Calculated properties

transition-state theory on r2SCAN+rVV10 run on pristine Cu(111), reaction [C4H9S]* + Ru(EtCp)(dmpd) → dmpd* + [C4H9S]Ru(EtCp) (Ru(EtCp)(dmpd) = (2,4-dimethylpentadienyl)(ethylcyclopentadienyl)ruthenium) at a full inhibitor layer of butanethiol (bound by BuSH → C4H9S* + ½ H2; 6.1 per nm²), A = 1.48 nm², P = 10 Pa (remark: not checked against measurements; a surface atom is drawn up, over an unknown barrier; an inhibitor lifts off the surface, over an unknown barrier; from a constrained structure, not a true saddle; its electronic state is in doubt; with estimated vibrations) finished: log10 of the attempt frequency for reaction from the adsorbed state in s⁻¹ at 250 °C = 14.1, log k (base 10, k in s⁻¹) for the surface reaction from the adsorbed state at 250 °C = -36.5
transition-state theory on r2SCAN+rVV10 run on pristine W(110), reaction Hf(NMe2)4 → Hf(NMe2)3* + NMe2* (Hf(NMe2)4 = tetrakis(dimethylamido)hafnium) at a full inhibitor layer of acetone (bound by acetone → C3H5O* + ½ H2; 4.7 per nm²), less one molecule per cell,, A = 1.48 nm², P = 10 Pa (remark: not checked against measurements; from a constrained structure, not a true saddle; with estimated vibrations) finished: log10 of the attempt frequency for reaction from the adsorbed state in s⁻¹ at 250 °C = 8.2, log k (base 10, k in s⁻¹) for the surface reaction from the adsorbed state at 250 °C = -0.6
transition-state theory on r2SCAN+rVV10 run on bare Ru(10-10), reaction Hf(NMe2)4 → Hf(NMe2)3* + NMe2* (Hf(NMe2)4 = tetrakis(dimethylamido)hafnium) at a full inhibitor layer of (dimethylamino)trimethylsilane (bound by SiMe3(NMe2) → SiC5H14N* + ½ H2; 2.2 per nm²), 0.92 nm² cell, gas at 10 Pa (remark: not checked against measurements; an unconfirmed saddle; crowded by its periodic images; its electronic state is in doubt; r2SCAN+rVV10's magnetism here may be an artefact; the inhibitors move aside, over an unknown barrier; with estimated vibrations) finished: log10 of the attempt frequency for reaction from the adsorbed state in s⁻¹ at 250 °C = 8.4, log k (base 10, k in s⁻¹) for the surface reaction from the adsorbed state at 250 °C = -12.2
transition-state theory on r2SCAN+rVV10 run on clean TiN(100) surface, reaction [C2H3O2]* + RuCpEt(CO)2 → [C2H3O2]Ru(C5H5)Et(CO)* + CO (RuCpEt(CO)2 = dicarbonyl(cyclopentadienyl)(ethyl)ruthenium) at a full inhibitor layer of acetic acid (bound by AcOH → C2H3O2* + ½ H2; 5.6 per nm²), less one molecule per cell,, A = 1.78 nm², P = 10 Pa (remark: not checked against measurements; from a constrained structure, not a true saddle; with estimated vibrations) finished: log10 of the attempt frequency for reaction from the adsorbed state in s⁻¹ at 250 °C = 12.0, log k (base 10, k in s⁻¹) for the surface reaction from the adsorbed state at 250 °C = -21.7
transition-state theory on r2SCAN+rVV10 run on amorphous HfO2 surface of 6.7 OH/nm² carrying the O-MoO2Br* product of the MoO2Br2 step O-H* + MoO2Br2 → O-MoO2Br* + HBr, reaction MoO2Br* + H2 → MoHOBr(OH)*, A = 1.19 nm², P = 10 Pa (remark: not checked against measurements; one patch of a glass that a learned potential made; with estimated vibrations) finished: log10 of the attempt frequency for reaction from the adsorbed state in s⁻¹ at 250 °C = 10.2, log k (base 10, k in s⁻¹) for the surface reaction from the adsorbed state at 250 °C = -3.6
transition-state theory on r2SCAN+rVV10 run on methylated amorphous SiO2 (a model of SiOCH), with 2.8 Si-CH3 and 1.4 OH per nm², carrying the product of O-H* + CoCp2 → O-Co(C5H5)* + CpH, reaction Co(C5H5)* + H2 → CoH(C5H5)* + H* (with that H on an atom that held the fragment), 1.45 nm² cell, gas at 10 Pa (remark: not checked against measurements; a spin crossing wasn't calculated; one patch of a glass that a learned potential made; the precursor's own reaction is doubtful; the slab may have a lower form; with estimated vibrations) finished: log10 of the attempt frequency for reaction from the adsorbed state in s⁻¹ at 250 °C = 13.1, log k (base 10, k in s⁻¹) for the surface reaction from the adsorbed state at 250 °C = 5.4